an anatase-type TiO2–SiO2 superlattice with (100) stacking (2 and 2 cation planes in turn, stress-free, space group P2/m, the ideal anatase cell's axes, single domain at 0 K and fixed strain) was studied in DFT (LDA) (remark: the same calculation in r2SCAN+rVV10 missed its lab check), where its smallest principal component of the static permittivity tensor equals 11.1, its intermediate principal static relative permittivity equals 14.6 and its largest principal zero-frequency dielectric constant equals 21.8.
An O atom (in C6H17HfN2O; bonded to H and Hf, and to La of the surface; accepting an H bond from O) of the adsorbed product of the step O-Hf(NEtMe)3* + H2O → O-Hf(NEtMe)2(OH)* + HNEtMe (earlier: Hf(NEtMe)4 binds at O-H and loses NEtMe as HNEtMe) on hydroxyl-terminated hexagonal La2O3(0001) with a surface OH density of 10.0 nm⁻² (adsorbed at an areal density of 0.83/nm²) was studied in r²SCAN ΔSCF on r²SCAN+rVV10 geometries (remark: its lab check passed, but had no case like this; one of several forms of this termination; the surface is metastable, as it has a lower form; the product may have lower forms; a little less sure, as it converged slowly), where its EB(O 1s) (adsorbate-free surface E_vac = 0, calibrated to one experimental line) equals 534.89 eV.
Within LAK on r²SCAN geometries, a Zn atom (bonded to 4 O at 1.88 to 2.17 Å) (the lower in coupling of 2 such) in amorphous In-Zn oxide (In:Zn = 1:5) (defect-free, quenched sample 4) (remark: such values missed their lab check; a learned potential made the glass) is found to have a ⁶⁷Zn quadrupole coupling C_Q (eQV_zz/h) of -37.6 MHz.
Within DFT-r2SCAN, cubic BN (F-43m) with Si/(Si+B) = 3.12% (2.7×10²¹ cm⁻³) (periodic dopants in the neutral charge state, lattice vectors of the r2SCAN-relaxed undoped host) (remark: not checked against measurements) is found to have a mean stress-free linear lattice strain of 0.650 %, a doping-induced linear strain coefficient β (ε = βN) of 2.45 Å³ and a calculated band gap change due to dopant-induced lattice strain alone of -0.026 eV.
Within rev-vdW-DF2, outward diffusion of F at the Si-terminated ZrSi2(021) surface (axes c < a < b, the most weakly bound atom of an adsorbed layer of 4.9 F atoms/nm² (3 per cell), with the others left on the surface, from its most stable site 2.58 to 5.16 Å deep to that up to 2.58 Å deep) (remark: not checked against measurements; the saddle leads to a state with another adatom moved) is found to have an overall classical barrier height (ZPE excluded) of 0.49 eV, a ΔE_ZPE (transition state minus initial state) of -0.02 eV and a prefactor of the rate constant at 300 °C of 6.3e+12 s⁻¹.
An ordered monolayer of the sulfonic acid C8H18O3S (R-SO3H → RSO3* + H*, R = octyl, H* on a surface anion) on β-Ga2O3, clean (010) surface (surface density 2.91 molecules per nm², 2 in each cell) was studied in optB88-vdW on rev-vdW-DF2 geometries (remark: not checked against measurements; the uncoated surface has a lower, rebuilt form), where its reaction energy per molecule relative to the uncoated surface and gas-phase molecules (negative = favorable) equals -3.86 eV.
Within B2GP-PLYP-D3(BJ)//ωB97X-D3(BJ), the gas-phase dissociative ionization e⁻ + SeMe(NHtBu) → SeMe⁺ + NHtBu + 2 e⁻ (remark: not checked against measurements) is found to have a thermochemical threshold Eth(0 K) of 11.08 eV.
Within r²SCAN+rVV10, a gain peak (mostly the antisymmetric C-H stretch of CH3 bonded to Si; the lower in wavenumber of 2 such) in the infrared difference spectrum (after less before, reacting groups only, field normal to the surface, 20 cm-1 line width) of the step O-H* + SiMe3(NMe2) → O-SiMe3* + HNMe2 on hydroxylated (1-102) surface of α-Al2O3 at OH coverages of 4.1 nm⁻² (terminal) and 4.1 nm⁻² (bridging) (1.2 nm² per periodic cell) (remark: not checked against measurements; the product may have lower forms) is found to have an IR intensity gained per cell (single-line equivalent at equal height) of 4.5 km/mol.
Within HSE06 on r²SCAN geometries, a Ga atom (bonded to 4 O; 3.85 Å from the defect) at interstitial H (charge -1; as a hydroxyl; nearest metals Zn at 2.2 Å, Ga at 2.5 Å, Zn at 2.5 Å, Zn at 2.7 Å and Ga at 3.0 Å) in amorphous Ga-Zn oxide (Ga:Zn = 1:1) (remark: such values missed their lab check; a learned potential made the glass; metals trap two of the electrons) is found to have a NQCC C_Q for Ga-71 of -14.8 MHz.
a freestanding HfO2 membrane with (111) faces and 6 cation layers, derived from the polar oIII polymorph (Pca2_1) (polar axis c, with 1 × (OH⁻ added on the positive face and H⁺ added on the negative face), doped with 1 La for Hf and 1 interstitial H per 45 Å² cell, dopants in the outermost cation layer at the polarization's positive face) was studied in r²SCAN on r²SCAN+rVV10 geometries (remark: the same calculation in r2SCAN+rVV10 missed its lab check; includes a lasting rearrangement of the host), where its energy of segregation from the slab's innermost layers (negative when energetically favourable) equals -2.831 eV per La.
Ti-site Pd in rutile TiO2 [#136] (charge +1, spin 1/2, about C1 symmetry, nucleus: Ti with 6 O at 1.80 to 2.16 Å, 2.16 Å from the atom with the most spin) was studied in DD-PBE0 on HSE06 geometries (remark: not checked against measurements; a lower, rearranged state exists; the sign means little, as η is near 1), where its quadrupole coupling constant eQV_zz/h for titanium-47 equals -23.1 MHz.
Within r²SCAN+rVV10, an M-phase (P21/c) Hf0.5Zr0.5O2 (001) film with 6 layers of metal ions and vacuum on both sides (layer-ordered Hf/Zr, (2×1) surface cell, no adsorbates, 1 Sr on Hf sites with 1 O vacancy per 53 Å² cell, dopants in the first cation layer on the face with the lower pre-doping vacuum level) (remark: not checked against measurements; includes a lasting rearrangement of the host) is found to have a solution energy E_sol referenced to NaCl-type SrO and monoclinic HfO2 of -1.361 eV per Sr and a change in the vacuum-level step ΔE_vac due to doping (high-E_vac minus low-E_vac surface, labeled before doping) of 1.30 eV.
Mg- and W-codoped o-HfO2 (Pca2₁), Mg at 6.25% and W at 6.25% of the cation sublattice (fully relaxed (zero stress), one Hf28Mg2W2O64 SQS realization, single ferroelectric domain, Voigt axes 1 ∥ long lattice vector and 3 ∥ P counted from fluorite) was studied in r²SCAN+rVV10 (remark: not checked against measurements), where its piezoelectric modulus d33 equals -2.1 pm/V, its piezoelectric modulus d31 equals -4.6 pm/V, its piezoelectric modulus d32 equals -1.5 pm/V, its piezoelectric modulus d15 equals -3.6 pm/V, its piezoelectric modulus d24 equals 7.0 pm/V and its effective piezoelectric coefficient d33,f of a clamped film along c equals -3.79 pm/V.
Within DFT-r2SCAN, an In atom (bonded to 6 O; 3.65 Å from the defect) at an O vacancy holding two H (charge 0; as two H on metals; the missing O was bonded to 2 In and 2 Zn; nearest metals Zn at 2.0 Å, In at 2.1 Å, Zn at 2.5 Å, In at 2.7 Å and In at 3.4 Å) in In-Zn-O in the amorphous phase (In:Zn at. ratio 1:1) (remark: not checked against measurements; a learned potential made the glass; the structure isn't a minimum in HSE06; with the core hole its sign may differ) is found to have an In 1s BE shift (initial state only) vs. mean In BE of the defect-free film of -0.15 eV and an initial-state In 1s core-level shift (CLS) from the same atom's binding energy in the pristine structure of -0.05 eV.
bulk GaSb (F-43m) in which 1.56% of the gallium sites are occupied by magnesium (impurity density 2.7×10²⁰ cm⁻³) (periodic impurity array (q = 0), undoped r2SCAN+rVV10 latt. params., w/o SOC) was studied in LAK on r²SCAN geometries (remark: the same calculation in HSE06 missed its lab check), where its Burstein–Moss shift of the undoped host at the same hole concentration in the rigid-band approximation equals 0.319 eV, its hole optical mass from rigid-band filling of the pure host to the same carrier concentration equals 0.310 m0 and its unscreened plasma frequency ħω_p (rigid-band model of the undoped host, same hole density) equals 1.10 eV.
C diffusion along the coincidence interface of Cu(001) with TiN(001) (13:9 heterointerface supercell, azimuthal angle 33.7°, misfit strain of 1.5% and 1.5% accommodated in TiN) was studied in DFT-PBEsol (remark: the same calculation in r2SCAN missed its lab check; an idealized interface), where its substitutional C energy relative to the most stable C site there equals 0.00 eV and its energy of C in the interstitial position above its ground-state configuration there equals 0.02 eV.
C migration by the interstitial mechanism in IrO2 [P42/mnm] (at rest C takes a site of O and pushes that atom out, in the fastest direction, along [001], under 1 bar each of CH4 and H2, as if the solution stayed dilute and no compound formed) was studied in RPBE + harmonic transition-state theory on rescaled r²SCAN geometries and vibrations (remark: not checked against measurements), where its log10 P (permeability in atoms/m/s, T = 100 °C) equals -60.5, its log10 P (permeability in atoms/m/s, T = 400 °C) equals -21.2 and its log10 P (permeability in atoms/m/s, T = 800 °C) equals -2.9.
Within PW6B95-D3(BJ)//ωB97X-D3(BJ), the gas-phase silylation WO2Cl2 + Si2Cl6 → WO2(SiCl3)Cl + SiCl4 (remark: not checked against measurements) is found to have a 298 K reaction enthalpy of 32.6 kJ mol⁻¹.
Within r²SCAN ΔSCF on r²SCAN+rVV10 geometries, a C atom (in C4F5; bonded to 2 C and F) of reacted hexafluorobutadiene (split into C4F5 (on Si) and F (on Si)) on Si(100)-(2×1):F with F–Si–Si–F dimers (adsorbed at an areal density of 0.85/nm²) (remark: its lab check passed, but had no case like this; other products may be lower) is found to have an EB(C 1s) (adsorbate-free surface E_vac = 0, calibrated to one experimental line) of 293.17 eV.
Within RPBE on rescaled r²SCAN geometries, the Ti-H pair (Ti on Rh's site and interstitial H) in Rh [Fm-3m] (108-site supercell, 1.90 Å apart, sharing 3 host neighbours, H beside 3 Rh) (remark: not checked against measurements) is found to have an Eb (positive if bound) of -0.220 eV.
Within DFT-r2SCAN, a Zn atom (bonded to 4 O; 3.74 Å from the defect) (the lower in shift of 2 such) at interstitial H (charge -1; as a hydroxyl; nearest metals Zn at 2.5 Å, Zn at 2.6 Å, Ga at 2.7 Å, In at 2.7 Å and In at 2.8 Å) in a-InGaZnO (In:Ga:Zn = 5:1:6) (remark: not checked against measurements; a learned potential made the glass; it may ionize in a larger cell; metals trap two of the electrons, and in HSE06 such forms are almost never as stable as charge +1; includes a lasting rearrangement of the glass; without the cell's charged background, about 0.2 eV higher per unit of positive charge; with the core hole its sign may differ) is found to have a Zn 1s BE shift (initial state only) vs. mean Zn BE of the defect-free film of -0.27 eV and an initial-state Zn 1s core-level shift (CLS) from the same atom's binding energy in the pristine structure of -0.15 eV.
Within transition-state theory with Eckart tunneling on ωB97M-V//ωB97X-D3(BJ), the gas-phase protolysis SiCl2F2 + HF → SiClF3 + HCl (remark: this method missed its lab check on rates) is found to have a log10 k at 100 °C (high-pressure limit, k in cm³ molecule⁻¹ s⁻¹) of -27.5, a log10 k at 200 °C (high-pressure limit, k in cm³ molecule⁻¹ s⁻¹) of -24.5, a log10 k at 300 °C (high-pressure limit, k in cm³ molecule⁻¹ s⁻¹) of -22.4 and a log10 k at 400 °C (high-pressure limit, k in cm³ molecule⁻¹ s⁻¹) of -21.0.
the reaction Ru(EtCp)(dmpd)* → Ru(EtCp)* + dmpd* on Ru(10-15) precovered with 5.9 NH per nm² (1.69 nm² cell, dmpd: 2,4-dimethylpentadienyl) was studied in RPBE//rev-vdW-DF2 (remark: the layer rearranges into a higher form than its reference, and a lower one may exist; the search may have missed a lower arrangement of the layer; the reactant is unbound in this method, so this means little), where its activation barrier relative to the adsorbed reactant equals 0.66 eV.
The reaction InMe2* → InMe* + Me* (further dissociation; following InMe3 → InMe2* + Me*; the grafted In is bonded to one N of the surface) on bare TiN film surface, (100) orientation (in-plane supercell area 1.16 nm²) was studied in r²SCAN+rVV10 (remark: not checked against measurements; its electronic state is in doubt; the reference surface relaxed to a lower form), where its Ea equals 0.13 eV and its reverse reaction barrier equals 0.04 eV.
Within harmonic transition-state theory on RPBE//rev-vdW-DF2, CHCCHCCF2* dissociating to CCCHCCF2* + H* on Al/Cu-terminated θ-CuAl2(101) (remark: the surface itself rearranges) is found to have a log₁₀ of the forward rate constant kf (s⁻¹) at 200 °C of 1.1, a log₁₀ of the forward rate constant kf (s⁻¹) at 300 °C of 3.3, a log₁₀ of the forward rate constant kf (s⁻¹) at 400 °C of 4.9, a 300 °C reverse rate constant per site at unit coverages, log10(k/s⁻¹) of 3.7 and a log10 of the reactive uptake coefficient per gas-surface collision at T = 300 °C of -1.4.
Within PBE0-D3(BJ) on r²SCAN+rVV10 geometries, the reaction Si-O + H2 → Si-H + H-O of one molecule with one Si-O bond in BSG (Si30B8O72, B:Si = 4:15) (attack at the Si of one SiO4 unit, 1.63 Å bond taken as typical, leaving O shared by 2 Si with a bridging angle of 124°) (remark: the glass is a bond-switching model) is found to have a calculated HOMO–LUMO gap at Γ of the initial molecule-free cell of 8.25 eV, a calculated Eg(Γ) of the cell in the reactant complex of 8.30 eV, a calculated Γ-point band gap of the cell at the transition state of 7.10 eV and a calculated Γ–Γ gap of the periodic cell in the product configuration of 8.08 eV.
Within DFT-r2SCAN, a missing O atom complexed with a missing In atom in bixbyite In2O3 [#206] (In site type: 6 × O at mean 2.19 Å, spin polarization 1 μB at q = +2 and 0 μB at q = +1) (remark: one charge is never the lowest (negative U); a lower electronic state was found; such values missed their lab check) is found to have a relaxation energy in charge state +2, from the equilibrium geometry of charge state +1 of 1.00 eV, a S (q = +2, from the q = +1 geometry) of 30, an effective vibrational energy ħΩ of the charge +2 state along the +2/+1 configuration coordinate of 29 meV, a relaxation energy in charge state +1, from the equilibrium geometry of charge state +2 of 1.18 eV, a S (q = +1, from the q = +2 geometry) of 36 and an effective vibrational energy ħΩ of the charge +1 state along the +2/+1 configuration coordinate of 29 meV.
the reaction CHNH* → HCN* + H* on Al-terminated D023-ZrAl3(110) was studied in rev-vdW-DF2, where its N-H bond length in the transition state (breaking bond) equals 1.62 angstrom, its magnitude of the imaginary vibrational wavenumber at the saddle point, slab kept rigid equals 840 1/cm, its Bader charge on the adsorbate in the transition state (net) equals -2.26 e and its ΔZPE‡ (forward) equals -0.22 eV.
Within HSE06 on r²SCAN geometries, an In atom (bonded to 6 O; 2.78 Å from the defect) at interstitial H (charge +1; as a hydroxyl; nearest metals Zn at 2.4 Å, In at 2.6 Å, In at 2.7 Å, In at 2.8 Å and Zn at 2.8 Å) in In-Zn-O in the amorphous phase (In:Zn at. ratio 5:1) (remark: such values missed their lab check, which had only other elements; a learned potential made the glass) is found to have a ¹¹⁵In quadrupolar coupling constant C_Q of -266 MHz.
Within LAK on r²SCAN geometries, an O atom (bonded to 1 In and 2 Ga; 3.34 Å from the defect) at an O vacancy (charge 0; the missing O was bonded to 3 Ga; nearest metals Ga at 1.5 Å, Ga at 1.8 Å, Ga at 2.4 Å, Ga at 2.9 Å and In at 3.6 Å) in In-Ga-O in the amorphous phase (In:Ga at. ratio 1:5) (remark: such values missed their lab check; a learned potential made the glass) is found to have a NQCC C_Q for ¹⁷O of 4.85 MHz.
Within DFT-r2SCAN, an O atom (neighbours Ga at 1.79 Å (which has 4 O), Ga at 1.92 Å (4 O), In at 2.10 Å (6 O); 3.71 Å from the defect) at an O vacancy holding one H (charge -1; as H on metal; the missing O was bonded to 1 In and 2 Ga; nearest metals Ga at 1.9 Å, Ga at 1.9 Å, Zn at 3.0 Å, Ga at 3.1 Å and Ga at 3.2 Å) in a-InGaZnO (In:Ga:Zn = 1:2:1) (remark: such values missed their lab check; a learned potential made the glass; it may ionize in a larger cell; metals trap two of the electrons, and in HSE06 such forms are almost never as stable as charge +1; includes a lasting rearrangement of the glass) is found to have a NQCC C_Q for ¹⁷O of 4.18 MHz and an asymmetry parameter η of the electric field gradient tensor of 0.51.
The reaction P-O + H2S → P-SH + H-O of one molecule with one P-O bond in borophosphosilicate glass (BPSG) with 3 B and 2 P atoms per 14 Si atoms (Si28B6P4O75 cell) (at one 1.57 Å bond picked for a low transition state and for a low product, with the attacked P bonded to 4 O, and the leaving O to 1 P and 1 Si at an angle of 151° to the bond, in the product) was studied in r²SCAN+rVV10 (remark: the glass is a bond-switching model), where its partial charge of the attacked phosphorus from Bader analysis equals 3.34 e, its Bader charge on the leaving O atom equals -1.51 e, its Bader charge on the S atom of the molecule equals -0.36 e and its Bader charge of the transferred hydrogen equals 0.69 e.